Computed values

Q: What does r2SCAN+SOC give for GaAl2B2N5 [Imm2, orthorhombic]?
A: The theoretical Eg^dir is 3.421 eV.

Q: What does r2SCAN+SOC give for a substitutional Au impurity at the Mo site in beta-MoB [Cmcm, orthorhombic] (12.5% Au)?
A: The density of states within about 0.4 eV of the Fermi energy is 0.408 states/eV per atom.

Task: estimate the OFR2 result for a neutral P-on-Te antisite defect in UPTe [I4/mmm, tetragonal] (30-atom cell).
Answer: density of states within about 0.4 eV of the Fermi energy 1.289 states/eV per atom, spin polarisation near the Fermi level 63.76 %, net μ_spin per cell 16.6 μ_B and maximum local spin moment 1.704 μ_B

Task: estimate the HSE06 result for a neutral Zr vacancy in ZrPd6Zn [P4/mmm] (32-atom cell, from the pure elements) (remark: doubtful: it includes the strain energy of another functional's geometry).
Answer: defect formation energy 5.88 eV

Q: What does PBEsol give for Ba2SiTe4 [P2_1/m, monoclinic]?
A: The V/N is 35.8 Å³ per atom.

Q: What does r2SCAN give for the (100) surface of Rh3CuGa4 [I4/mmm] (4.0 Å film)?
A: The density of states within about 0.2 eV of the Fermi energy is 0.478 states/eV per atom.

Q: What does r2SCAN give for BaPtAl2 [R3m, rhombohedral]?
A: The V/N is 25.5 Å³ per atom.

Task: estimate the r2SCAN result for ordered Cd0.8Hg0.2S0.4Se0.6(11-20) [R3m, rhombohedral] (6.4 Å film).
Answer: ionization energy 5.84 eV

Q: What does r2SCAN give for a neutral O interstitial in MgLaScIn [F-43m] (32-atom cell)?
A: The largest displacement magnitude among host-lattice atoms is 0.463 Å.

Task: estimate the r2SCAN result for Sr2La4Sn3O2(101) [I4/mmm, tetragonal] (4.8 Å film).
Answer: electron affinity 2.12 eV

Q: What does PBEsol give for Sr2CN2F2(11-20) [P-3m1, trigonal] (10.0 Å film)?
A: The theoretical E_gap is 2.87 eV.

Q: What does rVV10 give for a substitutional Lu impurity at the Hf site (site 2 of 4) in ordered HfS0.75SeTe0.25 [P3m1, trigonal] (1 in 12)?
A: The density of states within about 0.4 eV of the Fermi energy is 0.169 states/eV per atom.

Q: What does PBEsol give for a substitutional Ag impurity at the Al site in rhombohedral perovskite BiAlO3 (1 in 8)?
A: The energy of substitution is 9.27 eV.

Task: estimate the r2SCAN+SOC result for Pt3Pd [P6_3/mmc, hexagonal].
Answer: theoretical E_gap 0.00 eV

Task: estimate the r2SCAN result for ordered Si0.5Ge0.25Sn0.25 [P2/m, monoclinic].
Answer: formation energy 0.14 eV atom⁻¹

Q: What does PBEsol give for a substitutional Cd impurity at the In site (site 1 of 2) in CaIn6Sn [P4/mmm, tetragonal] (1 in 24)?
A: The energy of substitution is 0.16 eV.

Q: What does HSE06 give for Zn2AlNO2 [Cmc2_1, orthorhombic]?
A: The formation energy is -1.58 eV atom⁻¹.

Task: estimate the PBEsol result for Mg6ZnIn2 [P-62m, hexagonal].
Answer: lowest zone-center optical phonon frequency (negative if imaginary) 53.12 cm-1

Task: estimate the BEEF-vdW result for Fr3Bi(110) [Fm-3m, cubic] (6.6 Å film) (remark: doubtful).
Answer: density of states within about 0.2 eV of the Fermi energy 1.058 states/eV per atom

Q: What does r2SCAN give for N substituting for O (3-fold site) in SrMgS2O8 [R-3] (1 in 24)?
A: The energy of substitution is 4.88 eV.

Task: estimate the HSE06 result for WPd4 [R-3m, rhombohedral].
Answer: density of states within about 0.2 eV of the Fermi energy 0.775 states/eV per atom

Task: estimate the MACE-MPA-0 (machine-learned potential) result for As substituting for Se (site 2 of 3) in HgZn2Se3 [Cc] (1 in 18).
Answer: energy of substitution 1.17 eV

Task: estimate the optB88-vdW result for a neutral Sr-site vacancy (site 1 of 2) in Sr3TiFe2O9 [P-3m1, trigonal] (45-atom cell).
Answer: density of states within about 0.4 eV of the Fermi energy 0.290 states/eV per atom, spin polarisation near the Fermi level -11.75 %, net μ_spin per cell 19.59 μ_B and maximum local spin moment 2.609 μ_B

Task: estimate the r2SCAN+SOC result for a substitutional Sb impurity at the Ge site in Au3Cu2Ge [P4/mmm, tetragonal] (1 in 4) (remark: doubtful).
Answer: density of states within about 0.4 eV of the Fermi energy 0.333 states/eV per atom

Task: estimate the r2SCAN+rVV10 result for a substitutional Pb impurity at the Sn site (next to 3 Si and 1 Sn) in ordered Sn0.3125Ge0.4375Si0.25 [P3m1, trigonal] (1 in 15).
Answer: energy of substitution 0.61 eV

Task: estimate the HISS result for a (010)-oriented film of Pd6AuZn2 (about 11 Å thick ({001} on the underlying tetragonal axes), with Ni for the outermost Pd).
Answer: theoretical E_gap 0.00 eV

Q: What does r2SCAN give for a substitutional Co impurity at the Zn site (12-fold site) in Hf3Zn3N [Fd-3m, cubic] (1 in 12)?
A: The unit cell dimension a is 11.91 Å, the mean dopant–neighbour distance over the 12 closest atoms is 2.788 Å and the change in cell volume per atom is -0.781 %.

Q: What does r2SCAN+D3(BJ) give for a neutral Se vacancy (site 2 of 6) in TiHfTaSe6 [P3m1] (36-atom cell)?
A: The average nearest-neighbor outward relaxation at the defect site is -0.012 Å and the largest displacement magnitude among host-lattice atoms is 0.035 Å.

Task: estimate the HSE06 result for Nb5Ir4Pd(110) [P4/mmm, tetragonal] (4.0 Å film).
Answer: density of states within about 0.2 eV of the Fermi energy 0.732 states/eV per atom

Q: What does LDA give for YCu2Zn(100) [Pnma, orthorhombic] (3.4 Å film) (remark: doubtful: it includes the strain energy of another functional's geometry)?
A: The surface energy is 1.93 J/m^2.

Task: estimate the HSE06+D3(BJ) result for a substitutional Se impurity at the Cl site (site 2 of 2) in InClBr2 [P1, triclinic] (1 in 8).
Answer: theoretical energy gap between occupied and unoccupied states 1.872 eV, net μ_spin per cell 1 μ_B and maximum local spin moment 0.692 μ_B

Task: estimate the HSE06 result for a neutral interstitial C atom in Ag2In [Pnma, orthorhombic] (24-atom cell).
Answer: density of states within about 0.4 eV of the Fermi energy 0.234 states/eV per atom